Computed values

Crystal  Symmetry  System  Functional  Remark  Result
θ-Al2O3  C2/m  Mg on Al's site next to a vacancy of Al, charge -1, spin 3/2, on the Al site with 4 O at a mean 1.77 Å and the Al site with 6 O at a mean 1.93 Å, about Cs symmetry  r2SCAN on HSE06 geometries  the ground state is unsure  combined contribution of all aluminum atoms to the net spin magnetisation -0.04 electrons; combined contribution of all magnesium atoms to the net spin magnetisation 0.00 electrons; combined contribution of all oxygen atoms to the net spin magnetisation 3.04 electrons
wurtzite AlN  -  substitutional W on the Al site, charge 0, spin 3/2, about Cs symmetry  PBEsol on HSE06 geometries  the ground state is unsure  combined contribution of all aluminum atoms to the net spin magnetisation 0.45 electrons; combined contribution of all nitrogen atoms to the net spin magnetisation 0.76 electrons; combined contribution of all tungsten atoms to the net spin magnetisation 1.80 electrons